With Boltzmann equation in r2SCAN, we obtain for ordered Ge0.125Si0.875 [P-43m] a fraction of the phonon thermal conductivity carried by interband tunneling at 300 K (r2SCAN BTE) of 0.37 %, a κ_ph anisotropy ratio (max/min, 300 K, r2SCAN-BTE) of 1.00, a worst-direction phonon thermal conductivity k_ph at 300 K (Boltzmann transport, r2SCAN) of 68.61 W/m-K, an average phonon broadening relative to mode frequency at 300 K from the BTE with the r2SCAN functional of 0.30 % and a r2SCAN direction-averaged lattice thermal conductivity κ_L at 300 K of 68.61 W/m-K. With ensemble Monte Carlo (on r2SCAN's valleys corrected by HSE06), we obtain for NaAgGa2O4 [P21] (bands: hse06, direction: fastest, kelvin: 300, field: 300, length: 50) an electron v_d (300 kV/cm) of 2.05 10⁷ cm/s, an electron ⟨E⟩ at 300 kV/cm of 0.286 eV, an average electron transit velocity for the first 50 nm traveled in a 300 kV/cm field of 1.90 10⁷ cm/s and a Monte Carlo electron mobility along the field of 160 cm²/Vs. With DFT-r2SCAN, we obtain for a (0 1 1)-oriented Zr2Ni2Cu surface [Immm] (spin polarization neglected) a surface energy γ of 2.0 J/m^2. Calculations on SrBi2Te4 [R-3m] with r2SCAN, of the electrons alone, at long wavelengths yield a refractive index anisotropy (Δn) of 0.694 and a refractive index (RI) of 3.697. With DFT-PBEsol, we obtain for TiP-type ZrAs [P63/mmc] an electrical resistivity of a square nanowire 8 nm wide at 300 K of 53.1 micro-ohm cm. Calculations on Al4SiC4 [P63mc] with Boltzmann equation in r2SCAN yield a fraction of the phonon thermal conductivity carried by interband tunneling at 300 K (r2SCAN BTE) of 1.18 %, a κ_ph anisotropy ratio (max/min, 300 K, r2SCAN-BTE) of 1.60, a worst-direction phonon thermal conductivity k_ph at 300 K (Boltzmann transport, r2SCAN) of 20.25 W/m-K, an average phonon broadening relative to mode frequency at 300 K from the BTE with the r2SCAN functional of 0.89 % and a r2SCAN direction-averaged lattice thermal conductivity κ_L at 300 K of 28.3 W/m-K. With DFT-r2SCAN, we obtain for a (10-14)-oriented YHfN2 surface [R-3m] a workfunction of 1.6 eV. With r2SCAN+rVV10, we obtain for CaMg2P2 [P-3m1] a maximum acousto-optic figure of merit M_2 for longitudinal waves of 1.28 10⁻¹⁵ s³/kg, a max. Brillouin FOM (n⁷p²/ρv) of 157 10⁻⁹ m² s/kg, a dn_avg/dP of 2.42 10⁻³ per GPa and a stress-optical constant C_max of 8.77 per TPa. With r2SCAN+rVV10, we obtain for Ta3Mo3N4 [P4mm] a bulk modulus of 338 GPa. With Boltzmann equation in r2SCAN+rVV10, we obtain for Cu2HgSiTe2Se2 [C2] a fraction of the phonon thermal conductivity carried by interband tunneling at 300 K (r2SCAN BTE) of 5.69 %, a κ_ph anisotropy ratio (max/min, 300 K, r2SCAN-BTE) of 1.47, a worst-direction phonon thermal conductivity k_ph at 300 K (Boltzmann transport, r2SCAN) of 1.18 W/m-K, an average phonon broadening relative to mode frequency at 300 K from the BTE with the r2SCAN functional of 3.22 % and a mean phonon thermal conductivity κ_ph at 300 K calculated using r2SCAN with van der Waals corrections of 1.53 W/m-K. With DFT-r2SCAN, we obtain for cubic ScB12 a heat of formation of -0.2 eV/atom. Calculations on Sr4Ta6O19 [I23] (gap: HSE06, wavelength: 589, thickness: 500) with an independent-particle absorption spectrum (r2SCAN, shifted to HSE06's gap) yield a calculated energy of the absorption threshold above the fundamental gap of 0.74 eV, a 589 nm refractive index of 2.03 and a Δn(589 nm) of 0.000. With DFT-r2SCAN, we obtain for AgPt2Se3 [P-3m1] a r2SCAN-BTE phonon thermal conductivity at 300 K, maximised over all directions of 2.77 W/m-K. With DFT-r2SCAN, we obtain for MgBe2Se3 [Cmc21] a mass density of 3.89 g/cm^3, a signed distance to the hull of all other phases (positive above) of 34 meV atom⁻¹ and a cohesive energy per atom of 3.90 eV/atom. Calculations on Cu2HgGeSeS3 [Cm] (temperature: 300) with DFT-HSE06 yield a largest eigenvalue of the κ_l tensor at 300 K (HSE06 + BTE) of 2.45 W/m-K, a mean phonon thermal conductivity κ_ph at 300 K for isotopically pure material (Boltzmann transport, HSE06) of 2.06 W/m-K, a 4ph share of the total scattering rate of heat-carrying phonons at 300 K (HSE06 phonon BTE) of 19.6 %, a phonon mean-free-path at a normalised accumulated thermal conductivity of 0.5 at 300 K (Peierls–Boltzmann equation, HSE06) of 95.9 nm, a HSE06 lattice thermal conductivity in the a direction at 300 K from the phonon BTE of 2.45 W/m-K and a HSE06 phonon thermal conductivity in the b direction at 300 K from Boltzmann transport theory of 2.18 W/m-K. With r2SCAN+DMFT at 600 K with a fixed double counting, we obtain for Nd4Mg3Co2 [P2/m] a sensitivity of the electrical resistivity to a factor-of-ten decrease in the assumed scattering rate of 81 %. Calculations on PtSeS [P3m1] with DFT-HSE06 yield a calculated E_gap of 0.6 eV. Calculations on a (10-11)-oriented Pt2Si3 surface [P63/mmc] with DFT-r2SCAN yield a surface energy γ of 1.3 J/m^2. With r2SCAN+rVV10, we obtain for TaIr5 [P4/mmm] a mass density of 21.78 g/cm^3, a signed distance to the hull of all other phases (positive above) of 49 meV atom⁻¹, a cohesive energy per atom of 8.17 eV/atom and a density of states at the Fermi energy of 0.71 per eV per atom. With DFT-r2SCAN, we obtain for pyrite-type ZnSe2 an elastic shear modulus of 30 GPa and a modulus of elasticity of 79 GPa. Calculations on ordered HgSn0.5Si0.5P2 [I-4] (temperature: 300, mass of: Hg, mass: 24.3) with Boltzmann equation in r2SCAN, with Hg's mass set to 24.3 yield an average lattice thermal conductivity at 300 K (BTE, r2SCAN) with the atomic mass of one element changed of 7.09 W/m-K, a maximum directional κ_L at 300 K from the r2SCAN phonon Boltzmann transport equation with one element's mass modified of 7.23 W/m-K, a lowest directional κ_L at 300 K (r2SCAN, phonon BTE, mass of one element altered) of 6.80 W/m-K, a r2SCAN-BTE phonon thermal conductivity anisotropy factor (highest/lowest direction) at 300 K after changing the atomic mass of one element of 1.06, a mean phonon thermal conductivity of the isotopically pure crystal at 300 K from the Boltzmann transport equation in r2SCAN, with the mass of one element altered of 7.17 W/m-K and a mean relative phonon linewidth at 300 K (BTE, r2SCAN, one element's mass changed) of 2.21 %. With r2SCAN+rVV10, we obtain for YBiSe3 [R3m] a mass density of 6.22 g/cm^3, a signed distance to the hull of all other phases (positive above) of 36 meV atom⁻¹ and a cohesive energy per atom of 4.28 eV/atom. Calculations on a (0001)-oriented TaCo3Ga2 surface [P-3m1] with DFT-r2SCAN yield a surface energy γ of 2.0 J/m^2. Calculations on MnB4 [Pnnm] with r2SCAN, from the optical spectrum yield an intraband plasma frequency of 2.48 eV.